Computed values

Formula, System, Theory, Remark, Result
amorphous SiO2 with 4.1 OH per nm², "etch step (*O)2SiF2 + HF(g) + iPrOH(g) → (*O)SiF3 + *OH + CH3(CH(CH3)(OH))(g) (HF breaking the Si-O back bond, with iPrOH as the proton's relay; once the site has reacted with 1 HF), at the Si that starts bonded to F at 1.57, F at 1.58, O at 1.60 and O at 1.61 Å, whose 1.61 Å bond breaks, 1.45 nm² cell", HSE06-D3(BJ)//r²SCAN+rVV10 with a CCSD(T) cluster correction, "not checked against measurements; one patch of a glass that a learned potential made; one site of one small amorphous model; the surface is metastable, as it has a lower form", E(slab with both reactants co-adsorbed) − E(slab) − ΣE(isolated molecules) -1.39 eV; reaction energy from separated reactants to separated products -0.55 eV; final-state energy relative to the separated reactants (products still adsorbed) -1.23 eV; energy required to desorb the volatile reaction product 0.67 eV
"Si(100)-(2×1), with one H on each dimer atom", "etch step (*Si)SiF3 + HF(g) + HF(g) → *SiH + HF(g) + SiF4(g) (HF breaking the last Si-Si back bond, with a second HF as the proton's relay; once the site has reacted with 2 HF), 1.18 nm² cell", ωB97M-V//r²SCAN+rVV10, not checked against measurements, initial-state coadsorption energy E_coads for both molecules (negative values indicate binding) -0.66 eV; reaction energy from the separated reactants to the separated products -1.46 eV; E(adsorbed products) − E(separated reactants) -1.95 eV; desorption energy (E_des) of both product molecules 0.49 eV